MnCoNi (space group I4mm) by PBEsol (remark: not the ground state) -> magnetic moment 1.37 μB per atom
Ba3SrCo4O12 (space group Pm), spins alternating (001) planes by PBE -> magnetic moment 0.00 μB per atom